DFT results

Compound	Symmetry	Method	E_f [eV atom⁻¹]
NdTlMo2O8	P4/nnc, No. 126	DFT (r2SCAN)	-2.37